Simulation summary

[DFT (r2SCAN)] PtSe2Br2, neutral Va_Br in a sheet, 20 atoms/cell (remark: doubtful): conduction band minimum below the vacuum level = 6.04 eV
[SCAN] (11-20)-oriented VBaAsO6 surface (#149), thickness t = 7.5 Å: conduction band minimum below the vacuum level = 5.27 eV
[DFT (r2SCAN)] (0 0 1)-oriented NbLuO4 surface (#12), thickness t = 6.7 Å: conduction band minimum below the vacuum level = 3.33 eV
[DFT-LDA] PtSnMoS6 (P312), sheet, 1 layer: conduction band minimum below the vacuum level = 5.65 eV